Computed values

CsTl₂NbTe₄ (I-42m, #121), (100) surface, 8.2 Å film by HSE06 => surface energy 0.11 J/m2
Sc₄RhGa₃ (P4/mmm, #123), (110) surface, 9.3 Å film by PET-OMAD-S (machine-learned potential) => surface energy 1.34 J/m2
Pd₂SnSe₃ (P-3m1, #164), (0001) surface, 10.0 Å film by PET-OMat-S (machine-learned potential) => surface energy 0.25 J/m2
ZrCu2Ga (Fm-3m), (110) surface, 4.3 Å film by PBEsol => surface energy 1.71 J/m2
Sc₂Zr₂O₇ (C2/m, #12), (110) surface, 15.8 Å film by PBEsol (remark: doubtful: the reference from which the result counts may be unsound) => surface energy 0.68 J/m2
TeSe (P2₁2₁2₁, #19), (001) surface, 11.0 Å film by r2SCAN (remark: doubtful: it includes the strain energy of another functional's geometry) => surface energy 0.05 J/m2
Mg₂HgS₃ (Fdd2, #43), (010) surface, 18.2 Å film by PBEsol => surface energy 0.45 J/m2
Ti₂Rh₆B (Fm-3m, #225), (111) surface, 4.5 Å film by r2SCAN => surface energy 2.40 J/m2
Pt2Cu (P63/mmc), (0001) surface, 13.2 Å film by MEAM (force field) => surface energy 1.28 J/m2
MgS (P6₃mc, #186), (10-10) surface, 3.5 Å film by PBEsol => surface energy 0.80 J/m2
KCNSe (Pbcm, #57), (010) surface, 6.7 Å film by PBEsol => surface energy 0.16 J/m2
InGa₂P₃ (C2/m, #12), (100) surface, 17.9 Å film by r2SCAN => surface energy 0.85 J/m2
CoAl₃ (P6₃/mmc, #194), (0001) surface, 15.0 Å film by HSE06 (remark: doubtful: it includes the strain energy of another functional's geometry) => surface energy 1.80 J/m2
NbCuSe₂ (P6₃mc, #186), (11-20) surface, 3.5 Å film by PET-OMat-S (machine-learned potential) => surface energy 0.70 J/m2
NiSeS (P2₁3, #198), (001) surface, 11.3 Å film by r2SCAN => surface energy 0.29 J/m2
VMo₂ (P2₁/m, #11), (001) surface, 14.9 Å film by r2SCAN => surface energy 2.99 J/m2